Calculated properties

Task: estimate the DFT-r2SCAN result for Zr3Zn3Ga2 [Cmcm].
Answer: plasma energy 2.74 eV, rms band velocity at the Fermi level 3.05 ×10⁵ m/s, bulk resistivity × electron mean free path 22.0 ×10⁻¹⁶ Ω m², ωp,min 2.65 eV, largest intraband plasma frequency 2.80 eV and ρλ along the most favorable axis 21.1 ×10⁻¹⁶ Ω m²

Task: estimate the DFT-r2SCAN result for FeAuAl2 [P4/mmm].
Answer: plasma energy 3.94 eV, rms band velocity at the Fermi level 4.69 ×10⁵ m/s, bulk resistivity × electron mean free path 16.3 ×10⁻¹⁶ Ω m², ωp,min 3.84 eV, largest intraband plasma frequency 3.99 eV and ρλ along the most favorable axis 15.4 ×10⁻¹⁶ Ω m²

Q: What does DFT-r2SCAN give for CaScAu2Si2 [P-6m2]?
A: The plasma energy is 3.98 eV, the rms band velocity at the Fermi level is 5.06 ×10⁵ m/s, the bulk resistivity × electron mean free path is 17.1 ×10⁻¹⁶ Ω m², the ωp,min is 3.79 eV, the largest intraband plasma frequency is 4.35 eV and the ρλ along the most favorable axis is 13.0 ×10⁻¹⁶ Ω m².

Task: estimate the DFT-r2SCAN result for Sr3Rh4Pb13 [Pm-3n].
Answer: plasma energy 2.27 eV, rms band velocity at the Fermi level 3.35 ×10⁵ m/s and bulk resistivity × electron mean free path 35.9 ×10⁻¹⁶ Ω m²

Task: estimate the DFT-r2SCAN result for Ti3CoAl3Si2 [P-62m].
Answer: plasma energy 2.75 eV, rms band velocity at the Fermi level 2.96 ×10⁵ m/s, bulk resistivity × electron mean free path 21.2 ×10⁻¹⁶ Ω m², ωp,min 2.66 eV, largest intraband plasma frequency 2.92 eV and ρλ along the most favorable axis 15.5 ×10⁻¹⁶ Ω m²

Q: What does DFT-r2SCAN give for MnPd3Zn2 [P4/mmm]?
A: The plasma energy is 4.11 eV, the rms band velocity at the Fermi level is 6.59 ×10⁵ m/s, the bulk resistivity × electron mean free path is 20.5 ×10⁻¹⁶ Ω m², the ωp,min is 3.94 eV, the largest intraband plasma frequency is 4.43 eV and the ρλ along the most favorable axis is 17.5 ×10⁻¹⁶ Ω m².

Task: estimate the DFT-r2SCAN result for La2Rh2Si [C2/c].
Answer: plasma energy 2.49 eV, rms band velocity at the Fermi level 2.79 ×10⁵ m/s, bulk resistivity × electron mean free path 24.4 ×10⁻¹⁶ Ω m², ωp,min 2.18 eV, largest intraband plasma frequency 3.00 eV and ρλ along the most favorable axis 18.0 ×10⁻¹⁶ Ω m²

Q: What does DFT-r2SCAN give for La2Rh3CuSn4 [P-4m2]?
A: The plasma energy is 4.24 eV, the rms band velocity at the Fermi level is 4.83 ×10⁵ m/s, the bulk resistivity × electron mean free path is 13.8 ×10⁻¹⁶ Ω m², the ωp,min is 2.74 eV, the largest intraband plasma frequency is 4.82 eV and the ρλ along the most favorable axis is 10.8 ×10⁻¹⁶ Ω m².

Task: estimate the DFT-r2SCAN result for LaAu [Pnma].
Answer: plasma energy 2.71 eV, rms band velocity at the Fermi level 3.35 ×10⁵ m/s, bulk resistivity × electron mean free path 25.2 ×10⁻¹⁶ Ω m², ωp,min 2.46 eV, largest intraband plasma frequency 2.88 eV and ρλ along the most favorable axis 21.8 ×10⁻¹⁶ Ω m²

Q: What does r2SCAN+rVV10 give for La4BBrCl4 [C2/m]?
A: The plasma energy is 1.96 eV, the rms band velocity at the Fermi level is 3.11 ×10⁵ m/s, the bulk resistivity × electron mean free path is 43.3 ×10⁻¹⁶ Ω m², the ωp,min is 0.74 eV, the largest intraband plasma frequency is 3.10 eV and the ρλ along the most favorable axis is 18.2 ×10⁻¹⁶ Ω m².

Task: estimate the DFT-r2SCAN result for CaRh4B [P6/mmm].
Answer: plasma energy 4.07 eV, rms band velocity at the Fermi level 3.19 ×10⁵ m/s, bulk resistivity × electron mean free path 10.4 ×10⁻¹⁶ Ω m², ωp,min 3.87 eV, largest intraband plasma frequency 4.44 eV and ρλ along the most favorable axis 8.15 ×10⁻¹⁶ Ω m²

Task: estimate the r2SCAN+rVV10 result for Ba2MgPd2Al [Ibam].
Answer: plasma energy 2.92 eV, rms band velocity at the Fermi level 3.66 ×10⁵ m/s, bulk resistivity × electron mean free path 23.6 ×10⁻¹⁶ Ω m², ωp,min 1.48 eV, largest intraband plasma frequency 3.50 eV and ρλ along the most favorable axis 16.9 ×10⁻¹⁶ Ω m²

Task: estimate the DFT-r2SCAN result for Ta6NbRu5 [Immm].
Answer: plasma energy 3.69 eV, rms band velocity at the Fermi level 3.49 ×10⁵ m/s, bulk resistivity × electron mean free path 13.6 ×10⁻¹⁶ Ω m², ωp,min 3.12 eV, largest intraband plasma frequency 4.46 eV and ρλ along the most favorable axis 9.12 ×10⁻¹⁶ Ω m²

Q: What does DFT-r2SCAN give for YRh3Si7 [R-3c]?
A: The plasma energy is 1.57 eV, the rms band velocity at the Fermi level is 3.37 ×10⁵ m/s, the bulk resistivity × electron mean free path is 72.9 ×10⁻¹⁶ Ω m², the ωp,min is 0.99 eV, the largest intraband plasma frequency is 1.78 eV and the ρλ along the most favorable axis is 57.5 ×10⁻¹⁶ Ω m².

Q: What does r2SCAN+rVV10 give for RuBr3F [P2/c]?
A: The plasma energy is 1.37 eV, the rms band velocity at the Fermi level is 2.10 ×10⁵ m/s, the bulk resistivity × electron mean free path is 90.6 ×10⁻¹⁶ Ω m², the ωp,min is 0.38 eV, the largest intraband plasma frequency is 2.29 eV and the ρλ along the most favorable axis is 42.5 ×10⁻¹⁶ Ω m².

Task: estimate the DFT-r2SCAN result for Sc2Zn16Ge [R3m].
Answer: plasma energy 4.06 eV, rms band velocity at the Fermi level 6.07 ×10⁵ m/s, bulk resistivity × electron mean free path 19.5 ×10⁻¹⁶ Ω m², ωp,min 3.79 eV, largest intraband plasma frequency 4.55 eV and ρλ along the most favorable axis 17.4 ×10⁻¹⁶ Ω m²

Task: estimate the DFT-r2SCAN result for V6Ga2P [P-62m].
Answer: plasma energy 1.86 eV, rms band velocity at the Fermi level 1.78 ×10⁵ m/s, bulk resistivity × electron mean free path 27.8 ×10⁻¹⁶ Ω m², ωp,min 1.80 eV, largest intraband plasma frequency 1.89 eV and ρλ along the most favorable axis 27.0 ×10⁻¹⁶ Ω m²

Task: estimate the DFT-r2SCAN result for Ba2Pt6InGe [C2/m].
Answer: plasma energy 2.89 eV, rms band velocity at the Fermi level 4.60 ×10⁵ m/s, bulk resistivity × electron mean free path 30.3 ×10⁻¹⁶ Ω m², ωp,min 2.00 eV, largest intraband plasma frequency 3.45 eV and ρλ along the most favorable axis 24.0 ×10⁻¹⁶ Ω m²

Q: What does DFT-r2SCAN give for SrYAl4 [F-43m]?
A: The plasma energy is 4.18 eV, the rms band velocity at the Fermi level is 5.70 ×10⁵ m/s and the bulk resistivity × electron mean free path is 17.2 ×10⁻¹⁶ Ω m².

Task: estimate the DFT-r2SCAN result for SrRuZn3 [C2/m].
Answer: plasma energy 1.73 eV, rms band velocity at the Fermi level 3.15 ×10⁵ m/s, bulk resistivity × electron mean free path 55.3 ×10⁻¹⁶ Ω m², ωp,min 1.35 eV, largest intraband plasma frequency 1.97 eV and ρλ along the most favorable axis 44.6 ×10⁻¹⁶ Ω m²

Task: estimate the DFT-r2SCAN result for Zr4SnC2Te [P-6m2].
Answer: plasma energy 4.00 eV, rms band velocity at the Fermi level 5.86 ×10⁵ m/s, bulk resistivity × electron mean free path 18.7 ×10⁻¹⁶ Ω m², ωp,min 2.01 eV, largest intraband plasma frequency 4.68 eV and ρλ along the most favorable axis 13.7 ×10⁻¹⁶ Ω m²

Q: What does DFT-r2SCAN give for Y4Ru2In5 [P2/m]?
A: The plasma energy is 3.73 eV, the rms band velocity at the Fermi level is 4.44 ×10⁵ m/s, the bulk resistivity × electron mean free path is 17.4 ×10⁻¹⁶ Ω m², the ωp,min is 2.78 eV, the largest intraband plasma frequency is 4.86 eV and the ρλ along the most favorable axis is 10.8 ×10⁻¹⁶ Ω m².

Task: estimate the DFT-r2SCAN result for La2Co2Al2C [C2/m].
Answer: plasma energy 1.98 eV, rms band velocity at the Fermi level 2.59 ×10⁵ m/s, bulk resistivity × electron mean free path 34.6 ×10⁻¹⁶ Ω m², ωp,min 1.63 eV, largest intraband plasma frequency 2.15 eV and ρλ along the most favorable axis 30.0 ×10⁻¹⁶ Ω m²

Q: What does DFT-r2SCAN give for Mn23B3C3 [R3m]?
A: The plasma energy is 0.93 eV, the rms band velocity at the Fermi level is 0.78 ×10⁵ m/s, the bulk resistivity × electron mean free path is 48.5 ×10⁻¹⁶ Ω m², the ωp,min is 0.87 eV, the largest intraband plasma frequency is 0.95 eV and the ρλ along the most favorable axis is 46.0 ×10⁻¹⁶ Ω m².